DFT results

r2SCAN + Boltzmann transport with a constant relaxation time run on NbNiB (space group Cmcm, No. 63), r²SCAN geometry, c < a < b setting (remark: this method missed its lab check on Hall coefficients for a constant mean free path; the mean Hall coefficient's sign depends on the scattering that is assumed; so anisotropic that a polycrystal's value can lie far from the mean) finished: ordinary weak-field Hall coefficient at 295 K (negative if electron-like) (field along a) = -0.381 ×10⁻¹⁰ m³/C, ordinary weak-field Hall coefficient at 295 K (negative if electron-like) (field along b) = -1.27 ×10⁻¹⁰ m³/C, ordinary weak-field Hall coefficient at 295 K (negative if electron-like) (field along c) = -1.37 ×10⁻¹⁰ m³/C, ordinary weak-field Hall coefficient at 295 K (negative if electron-like) (averaged over directions) = -1.01 ×10⁻¹⁰ m³/C
PBEsol + Boltzmann transport with a constant relaxation time run on Pt9Cu3B5 (space group P-62m, No. 189), cell and coordinates from the r²SCAN meta-GGA (remark: the same calculation in r2SCAN missed its lab check on Hall coefficients for a constant mean free path; the mean Hall coefficient's sign depends on the scattering that is assumed; so anisotropic that a polycrystal's value can lie far from the mean) finished: ordinary weak-field Hall coefficient at 295 K (negative if electron-like) (field along a) = -0.621 ×10⁻¹⁰ m³/C, ordinary weak-field Hall coefficient at 295 K (negative if electron-like) (field along c) = 5.97 ×10⁻¹⁰ m³/C, ordinary weak-field Hall coefficient at 295 K (negative if electron-like) (averaged over directions) = 1.58 ×10⁻¹⁰ m³/C
r2SCAN with spin–orbit coupling + Boltzmann transport with a constant mean free path run on CaAl2Ge2 (space group P-3m1, No. 164), cell and coordinates from the r²SCAN meta-GGA (remark: the same calculation in r2SCAN missed its lab check; its Fermi surface is small, so slight doping could change this greatly; the mean Hall coefficient's sign depends on the scattering that is assumed; so anisotropic that a polycrystal's value can lie far from the mean) finished: ordinary weak-field Hall coefficient at 295 K (negative if electron-like) (field along a) = -41.6 ×10⁻¹⁰ m³/C, ordinary weak-field Hall coefficient at 295 K (negative if electron-like) (field along c) = -83.5 ×10⁻¹⁰ m³/C, ordinary weak-field Hall coefficient at 295 K (negative if electron-like) (averaged over directions) = -55.6 ×10⁻¹⁰ m³/C
HSE06 + Boltzmann transport with a constant mean free path run on CaPd2Si2 (space group I4/mmm, No. 139), cell and coordinates from the r²SCAN meta-GGA (remark: the same calculation in r2SCAN missed its lab check; a component's sign depends on the scattering that is assumed) finished: ordinary weak-field Hall coefficient at 295 K (negative if electron-like) (field along a) = 0.261 ×10⁻¹⁰ m³/C, ordinary weak-field Hall coefficient at 295 K (negative if electron-like) (field along c) = 0.824 ×10⁻¹⁰ m³/C, ordinary weak-field Hall coefficient at 295 K (negative if electron-like) (averaged over directions) = 0.449 ×10⁻¹⁰ m³/C